compound	system	functional	remark	O K-edge XANES peak height (absolute cross section, peak 1 of 3) [Mb]	O K-edge XAS peak cross-section (peak 2 of 3) [Mb]	oxygen K-edge X-ray absorption cross section at peak 3 of 3 [Mb]
amorphous form of InGaZnO4	O atom (neighbours Zn at 1.90 Å (which has 5 O), In at 2.04 Å (5 O), In at 2.19 Å (6 O)), defect-free, quenched sample 2, 1 eV broadening, energy scale calibrated to ZnO's measured peak	LAK with a full core hole on r2SCAN geometries	not checked against measurements; a learned potential made the glass	0.97	0.58	0.68